DFT results

compound  system  functional  remark  result
bare, unpassivated (110) NiAl  surface Ni atom (bonded to 6 Al and 4 Ni, and to C of the adsorbate; level with the adsorbate-free surface's top heavy atom) beside intact adsorbed CO, adsorbed at a surface density of 1.08 × 10¹⁴ per cm²  RPBE ΔSCF on r2SCAN+rVV10 geometries  its lab check passed, but had no case like this  core-level Ni 2p3/2 binding energy (from the Fermi level, calibrated to one measured line) 853.66 eV; core-level Ni 2p3/2 binding-energy shift (relative to the substrate's own line) 0.79 eV
NiSi(010) (clean surface, Pnma indexing, b = shortest axis)  surface Ni atom (bonded to 4 Si, and to C of the adsorbate; 0.3 Å above the adsorbate-free surface's top heavy atom) beside intact adsorbed CO, adsorbed at a surface density of 0.89 × 10¹⁴ per cm²  r2SCAN ΔSCF on r2SCAN+rVV10 geometries  its lab check passed, but had no case like this; the thin slab distorts; the surface is metastable, as it has a lower form; its calibration, in a metal, may not carry over  core-level Ni 2p3/2 binding energy (from the Fermi level, calibrated to one measured line) 853.69 eV